At the r2SCAN+rVV10 level, the clean rutile TiO₂(110) surface after O → 2 Br exchange at 0.9 O sites per nm² (1.15 nm² surface cell) (remark: a rebuilt layer, which a real surface needn't reach; from a provisional projection; sensitive to the slab's thickness) shows a ⟨ICOHP⟩ of Br–Ti bonds, added Br bound to 2 Ti of -2.42 eV and a mean ICOBI per Br–Ti bond, added Br with 2 Ti neighbours of 0.45. At the DFT-r2SCAN level, an O atom (bonded to 1 In, 2 Ga and 1 Zn; 3.96 Å from the defect) at interstitial H (charge +1; as a hydroxyl; nearest metals Zn at 2.5 Å, Zn at 2.5 Å, In at 2.7 Å, Ga at 3.0 Å and Ga at 3.0 Å) in non-crystalline InGaZnO₄ formed by cooling at 270 kelvin per picosecond (remark: such values missed their lab check; a learned potential made the glass) shows an oxygen-17 quadrupolar coupling C_Q of 2.10 MHz and a quadrupole asymmetry parameter η of 0.78. At the optB88-vdW//rev-vdW-DF2 level, the surface reaction AlH(CH₃)₂Br* + ScBr₂* ⟶ AlH(CH₃)Br* + Sc(CH₃)Br₂* on the Al/Sc-terminated Al₃Sc(111) slab (remark: this method puts whole depositions too far uphill) shows a ΔE_rxn (species adsorbed separately) of -0.09 eV. At the rev-vdW-DF2//r2SCAN+rVV10 level, the reaction C2H3O2* → C2H3O* + O* at a full inhibitor layer of acetic acid (bound by AcOH → C2H3O2* + ½ H2; 7.4 per nm²) on bare W(110) (1.48 nm² cell) (remark: r2SCAN+rVV10 missed its lab check on layers' densities and losses; the products may lie far above their lowest places) shows a reaction energy excluding product desorption of 1.94 eV. At the r2SCAN-D4/SMD//B3LYP-D4 with no outer waters and a literature proton hydration energy level, the addition of H₂O to [SiF₄(OH)]⁻ with loss of H⁺ to form [SiF₄(OH)₂]²⁻ in aqueous media (remark: the same calculation in ωB97M-V/SMD missed its lab check; the method's mean absolute error on like measurements is 4.0 log units) shows a pKa (25 °C) of 16.3. According to RPBE//rev-vdW-DF2, Ru(CO)₃ on O-precovered Ru(0001) (7.9 O/nm²) (surface cell area 1.02 nm²) (remark: the same calculation in rev-vdW-DF2 missed its lab check on clean surfaces) has a ΔE_f [Ru(s), CH₄(g), H₂O(g), H₂(g) reference] of 6.05 eV and a shift in adsorption energy vs. the clean surface (positive if weaker) of 1.10 eV. At the rev-vdW-DF2 level, TiF₄* + SiCl₃* → TiF₃* + SiCl₃F* on C54-TiSi₂(111) (Si termination) (remark: a lower path, on which other bonds change too, may exist; further bonds break past the saddle) shows a length of the breaking Ti-F bond in the transition state of 1.94 angstrom, a TS F···Si distance (bond formation) of 2.16 angstrom, a modulus of the imaginary harmonic frequency of the transition structure on a rigid slab of 139 1/cm, a net charge on the adsorbate at the saddle point (Bader partitioning) of -1.20 e and a ZPE correction to E_a,fwd of -0.02 eV. According to HSE06-D3//r2SCAN+rVV10, AlCl3 adsorbed on α-cristobalite SiO2(101) with 4.9 F per nm² (coverage 0.61 per nm², intact) (remark: not checked against measurements) has a ΔE_ads relative to ½ Al₂Cl₆(g) of -0.04 eV. According to DFT-r2SCAN, a Ga atom (bonded to 5 O at 1.86 to 1.99 Å) in a-InGaO (In:Ga = 3:1) (melt-quench model no. 4, without defects) (remark: such values missed their lab check; a learned potential made the glass) has a ⁷¹Ga NMR quadrupolar coupling parameter C_Q of 16.1 MHz and a quadrupole asymmetry parameter η of 0.47. According to scalar-relativistic PBE0, a pair of neutral Zr and Rh atoms in vacuum (energies in the center-of-mass system, collision at zero impact parameter, lowest state found) (remark: not checked against measurements) has a r_min at 1 eV of 1.643 angstrom, a r_min at 3 eV of 1.596 angstrom, a r_min at 10 eV of 1.489 angstrom, a r_min at 30 eV of 1.332 angstrom, a r_min at 100 eV of 1.114 angstrom and a r_min at 300 eV of 0.904 angstrom. According to HSE06 on r2SCAN+rVV10 geometries, Ruddlesden-Popper-type Ca₂TiO₄ ((001) epilayer with -2% biaxial strain, Pbca structure) (remark: not checked against measurements) has a computed band gap E_g of 4.16 eV. According to DFT-r2SCAN, a Zn atom (bonded to 4 O; 2.45 Å from the defect) at interstitial H (charge -1; as a hydroxyl; nearest metals Zn at 2.5 Å, In at 2.5 Å, In at 2.5 Å, In at 2.7 Å and Zn at 2.9 Å) in a-In–Ga–Zn–O with cation ratio In:Ga:Zn = 4:2:3 (remark: such values missed their lab check; a learned potential made the glass; it may ionize in a larger cell; metals trap two of the electrons, and in HSE06 such forms are almost never as stable as charge +1) has a C_Q(⁶⁷Zn) of 27.5 MHz and a quadrupole asymmetry parameter η of 0.57.